DFT results

- Zr-Sn compound Zr$_3$Sn (space group Cmcm, No. 63): r²SCAN Drude plasma frequency 2.81 eV, √⟨v_F²⟩ 3.17 ×10⁵ m/s, ρ$_{0λ}$ product 21.4 ×10⁻¹⁶ Ω m², ħω_p,min 2.52 eV, largest intraband plasma frequency 2.99 eV, resistivity–mean free path product along the best axis 19.4 ×10⁻¹⁶ Ω m²